Calculated properties

We ran PBEsol on r2SCAN+rVV10 geometries on perovskite SrTiO₃ with 1 W substituting for Ti and 1 Sr vacancy per 8 formula units (lowest arrangement found, stress-free, space group R3, pseudocubic axes a ≤ b ≤ c) (remark: not checked against measurements) and found that its mean Born effective charge of W along a is 8.98 e, its mean Born effective charge of W along b is 8.98 e, its mean Born effective charge of W along c is 8.98 e, its mean Born effective charge of O along a is -3.16 e, its mean Born effective charge of O along b is -3.16 e and its mean Born effective charge of O along c is -3.16 e.